First-principles data

DFT (r2SCAN) run on ordered Ba0.5Ca0.5F2 (space group Cmcm, No. 63) finished: density = 3.760 g/cm³, mean distance to the nearest neighbour = 2.299 Å, lattice constant a = 4.410 Å, lattice constant b = 16.85 Å, lattice constant c = 6.025 Å, mean distance from the Ca site to its 6 nearest neighbours = 2.233 Å
DFT (r2SCAN) run on Cu2SiTe3 (space group Imm2, No. 44) finished: density = 5.720 g/cm³, mean distance to the nearest neighbour = 2.537 Å, lattice constant a = 4.229 Å, lattice constant b = 12.50 Å, lattice constant c = 5.908 Å, mean distance from the Te site to its 4 nearest neighbours = 2.568 Å [expt.: Cu2SiTe3 (phase not stated): density = 5.47 g/cm³]
DFT (r2SCAN) run on CdS (space group P63mc) (remark: doubtful: two programs disagree under PBEsol) finished: density = 4.724 g/cm³ [expt.: CdS (greenockite, hexagonal, P63mc): density = 4.82 g/cm³]
DFT (r2SCAN) run on TaNb5 (space group C2/m, No. 12) finished: density = 9.911 g/cm³, mean distance to the nearest neighbour = 2.841 Å, lattice constant a = 9.905 Å, lattice constant b = 4.666 Å, lattice constant c = 5.727 Å, β of the conventional cell = 125.2 °
DFT (r2SCAN) run on ordered TiGe0.5Si1.5 (space group P4/mmm, No. 123) finished: density = 4.793 g/cm³, mean distance to the nearest neighbour = 2.664 Å, lattice constant a = 4.575 Å, lattice constant c = 8.360 Å, mean distance from the Ti site to its 10 nearest neighbours = 2.707 Å
DFT (r2SCAN) run on NbSi (space group Pnma) finished: density = 6.550 g/cm³, mean distance to the nearest neighbour = 2.507 Å, lattice constant a = 6.512 Å, lattice constant b = 3.753 Å, lattice constant c = 5.020 Å, mean distance from the Nb site to its 7 nearest neighbours = 2.650 Å
DFT (r2SCAN) run on Ti3N4 (space group R-3m) finished: density = 4.761 g/cm³, mean distance to the nearest neighbour = 1.996 Å, lattice constant a = 3.162 Å, lattice constant c = 24.13 Å, mean distance from the Ti site to its first shell of neighbours = 2.039 Å
DFT (r2SCAN) run on Ge4C (space group R3m, No. 160) finished: density = 5.459 g/cm³, mean distance to the nearest neighbour = 2.183 Å, lattice constant a = 3.721 Å, lattice constant c = 46.06 Å, mean distance from the C site to its 4 nearest neighbours = 2.169 Å
DFT (r2SCAN) run on PbCdSn2Sb4 (space group I-4, No. 82) finished: density = 5.704 g/cm³, mean distance to the nearest neighbour = 2.879 Å, lattice constant a = 6.817 Å, lattice constant c = 13.08 Å, mean distance from the Pb site to its 4 nearest neighbours = 3.076 Å
DFT (r2SCAN) run on Ba4SbAs (space group Cmcm) finished: density = 5.029 g/cm³, mean distance to the nearest neighbour = 3.456 Å, lattice constant a = 7.285 Å, lattice constant b = 18.48 Å, lattice constant c = 7.317 Å, mean distance from As to its 9 nearest neighbours = 3.623 Å
DFT (r2SCAN) run on MgScPtRh (space group F-43m, No. 216) finished: density = 9.504 g/cm³, mean distance to the nearest neighbour = 2.752 Å, lattice constant a = 6.355 Å, mean distance from the Rh site to its 8 nearest neighbours = 2.752 Å
hybrid DFT (HSE06) run on Rb3AuBr2 (space group I4/mmm, No. 139) finished: density = 3.907 g/cm³, mean distance to the nearest neighbour = 3.489 Å, lattice constant a = 4.969 Å, lattice constant c = 21.11 Å, mean distance from the Br site to its 6 nearest neighbours = 3.509 Å